PW91 predicts that a freestanding sheet of PdNb2Se5S (remark: doubtful: it includes the strain energy of another functional's geometry) has an enthalpy of mixing from the two-dimensional end members PdNb2S6 and PdNb2Se6 of the same structure type of -1.133 meV per atom.